* the reaction HCO* → CO* + H* on Ru(10-11): rev-vdW-DF2 C-H distance in the transition state (breaking bond) 1.49 Å, magnitude of the transition state's imaginary frequency (rigid slab) 746 cm-1, net Bader charge on the adsorbate in the transition state -0.73 e, zero-point correction to the forward barrier -0.14 eV